Computed values

With ωB97M-V//ωB97X-D3(BJ), we obtain for the gas-phase dissociation GaMe(AsH3)⁻ → Ga(AsH3) + CH3⁻ (remark: not checked against measurements; more diffuse functions might bind the anion more; the ion is at best metastable) a D(0 K) of 2.52 eV.
With ωB97M-V//ωB97X-D3(BJ), we obtain for the CF3C + N⁺ dissociation channel of isolated CF3CN⁺ (parent molecule: trifluoroacetonitrile) (remark: not checked against measurements) a D(0 K) of 10.21 eV.
Calculations on the gas-phase dissociation AsMe2(SMe)⁺ → AsMe(SMe) + CH3⁺ with ωB97M-V//ωB97X-D3(BJ) (remark: not checked against measurements) yield a D(0 K) of 4.38 eV.
With ωB97M-V//ωB97X-D3(BJ), we obtain for the gas-phase dissociation ScCl2(NEtMe)⁻ → ScCl(NEtMe) + Cl⁻ (remark: not checked against measurements) a D(0 K) of 2.89 eV.
Calculations on the Bi(OH)⁺ + OH dissociation channel of isolated Bi(OH)2⁺ with ωB97M-V//ωB97X-D3(BJ) (remark: not checked against measurements) yield a D(0 K) of 2.98 eV.
Calculations on the gas-phase dissociation ZrCl3(OCH2CF3)⁺ (rearranged) → ZrCl3 + OCH2CF3⁺ (rearranged) with ωB97M-V//ωB97X-D3(BJ) (remark: not checked against measurements) yield a D(0 K) of 2.17 eV.
With ωB97M-V//ωB97X-D3(BJ), we obtain for the ZnBr + H⁺ dissociation channel of isolated ZnHBr⁺ (remark: not checked against measurements) a D(0 K) of 6.37 eV.
Calculations on Cl loss from PtCl2(CO)⁺ to give PtCl(CO)⁺ in the gas phase with ωB97M-V//ωB97X-D3(BJ) (remark: not checked against measurements) yield a D(0 K) of 2.41 eV.
With ωB97M-V//ωB97X-D3(BJ), we obtain for the gas-phase dissociation PdH(acac)⁺ (rearranged) → Pd(acac)⁺ + H (acac: acetylacetonato) (remark: not checked against measurements) a D(0 K) of 3.36 eV.
With ωB97M-V//ωB97X-D3(BJ), we obtain for the dissociation of CFCl2Br⁻ into CFCl2 and Br⁻ in the gas phase (remark: not checked against measurements) a D(0 K) of 0.46 eV.
With ωB97M-V//ωB97X-D3(BJ), we obtain for the gas-phase dissociation ZrCl3(NEtMe)⁻ → ZrCl3 + NEtMe⁻ (remark: not checked against measurements) a D(0 K) of 4.36 eV.
Calculations on the gas-phase dissociation ZrH2F2⁻ → ZrH2F + F⁻ with ωB97M-V//ωB97X-D3(BJ) (remark: not checked against measurements) yield a D(0 K) of 4.37 eV.
With ωB97M-V//ωB97X-D3(BJ), we obtain for the gas-phase dissociation Ti(OEt)3⁻ → Ti(OEt)2⁻ + OEt (remark: not checked against measurements; a structure keeps a stray imaginary mode) a D(0 K) of 4.05 eV.
With ωB97M-V//ωB97X-D3(BJ), we obtain for O loss from MoO2F⁺ to give MoOF⁺ in the gas phase (remark: not checked against measurements; unsure, as CCSD(T) disagrees) a D(0 K) of 4.85 eV.
With ωB97M-V//ωB97X-D3(BJ), we obtain for the gas-phase fragmentation pathway [FeI]⁻ → [I]⁻ + Fe (remark: not checked against measurements) a D(0 K) of 0.92 eV.
Calculations on the gas-phase dissociation Hf(SiH3)(OMe)3⁺ → Hf(SiH3)(OMe)2 + OCH3⁺ (rearranged) with ωB97M-V//ωB97X-D3(BJ) (remark: not checked against measurements) yield a D(0 K) of 4.61 eV.
With ωB97M-V//ωB97X-D3(BJ), we obtain for H loss from AlH(OH)⁺ to give Al(OH)⁺ in the gas phase (remark: not checked against measurements) a D(0 K) of 3.42 eV.
With ωB97M-V//ωB97X-D3(BJ), we obtain for the gas-phase dissociation SiH2(OEt)⁺ → SiH2 + OEt⁺ (rearranged) (remark: not checked against measurements) a D(0 K) of 3.05 eV.
Calculations on the RuI2 + O⁺ dissociation channel of isolated RuOI2⁺ with ωB97M-V//ωB97X-D3(BJ) (remark: not checked against measurements) yield a D(0 K) of 8.91 eV.
Calculations on the breakup of the free negative ion TiHF⁻ into TiF⁻ and H fragments with ωB97M-V//ωB97X-D3(BJ) (remark: not checked against measurements; a ground state's spin is unsure; spin-contaminated) yield a D(0 K) of 2.56 eV.
Calculations on the gas-phase dissociation Si(vinyl)F3⁻ → SiF3⁻ + C2H3 with ωB97M-V//ωB97X-D3(BJ) (remark: not checked against measurements; the ion is at best metastable; a dipole-bound anion wouldn't show in this basis) yield a D(0 K) of 2.04 eV.
Calculations on the gas-phase dissociation Hhfac⁻ → CF3C(OH)CHCO + CF3⁻ (parent molecule: hexafluoroacetylacetone (enol)) with ωB97M-V//ωB97X-D3(BJ) (remark: not checked against measurements) yield a D(0 K) of 3.63 eV.
Calculations on gas-phase CO elimination from RhH(CO)2⁻ yielding RhH(CO)⁻ with ωB97M-V//ωB97X-D3(BJ) (remark: not checked against measurements) yield a D(0 K) of 1.33 eV.
Calculations on the gas-phase dissociation RuCpH(CO)⁺ → RuH(CO) + Cp⁺ with ωB97M-V//ωB97X-D3(BJ) (remark: not checked against measurements) yield a D(0 K) of 4.83 eV.
Calculations on the gas-phase dissociation TiCpF2⁻ → TiCpF + F⁻ with ωB97M-V//ωB97X-D3(BJ) (remark: not checked against measurements; a ground state's spin is unsure) yield a D(0 K) of 3.37 eV.
Calculations on the gas-phase dissociation InMeF⁻ → InF + CH3⁻ with ωB97M-V//ωB97X-D3(BJ) (remark: not checked against measurements) yield a D(0 K) of 2.37 eV.
With ωB97M-V//ωB97X-D3(BJ), we obtain for the dissociation of C2H⁻ into CH and C⁻ in the gas phase (parent molecule: ethynyl radical) (remark: not checked against measurements) a D(0 K) of 9.28 eV.
With ωB97M-V//ωB97X-D3(BJ), we obtain for the gas-phase dissociation InCl3(PMe3)⁺ (in loosely held pieces) → InCl3 + PMe3⁺ (remark: not checked against measurements) a D(0 K) of 0.41 eV.
With ωB97M-V//ωB97X-D3(BJ), we obtain for the gas-phase dissociation SiH(NsBu2)⁻ → Si(NsBu2)⁻ + H (remark: not checked against measurements; a ground state's spin is unsure; more diffuse functions might bind the anion more) a D(0 K) of 3.21 eV.
Calculations on the gas-phase dissociation AlMe2(GeH3)⁻ → AlMe(GeH3) + CH3⁻ with ωB97M-V//ωB97X-D3(BJ) (remark: not checked against measurements) yield a D(0 K) of 3.90 eV.
Calculations on the gas-phase dissociation InCl(NEtMe)⁻ → In(NEtMe) + Cl⁻ with ωB97M-V//ωB97X-D3(BJ) (remark: not checked against measurements) yield a D(0 K) of 1.38 eV.
Calculations on the NiO + O⁺ dissociation channel of isolated NiO2⁺ with ωB97M-V//ωB97X-D3(BJ) (remark: not checked against measurements; unsure, as CCSD(T) disagrees; spin-contaminated) yield a D(0 K) of 6.11 eV.